formula; space group; system; method; result
Cs2Be2(SO4)3; Imm2; -; DD-r²SCANH with spin-orbit coupling; computed band gap 9.53 eV
Cr5F12; C2/m; -; r²SCAN+U; volume 14.7 Å³/atom
chalcopyrite MgSiAs2; I-42d; -; diffusion Monte Carlo on cohesion (with LDA's fixed nodes, against r²SCAN); correction by diffusion Monte Carlo to the cohesive energy -0.03 eV per atom
Fe3CrO6; Cmc21; -; r²SCAN+U; net magnetic moment 0.20 μB/atom
NaIr2Si2; I4/mmm; spin-unpolarized; DFT (r2SCAN); formation energy -0.67 eV/atom
Li2MgGeS4; I-4; -; DFT (r2SCAN); volume 20.9 Å³/atom
SrHf2Se4; Cmcm; -; r²SCAN+rVV10; volume 23.9 Å³/atom
NaScPt2; Fm-3m; -; DFT (r2SCAN); net magnetic moment 0.00 μB/atom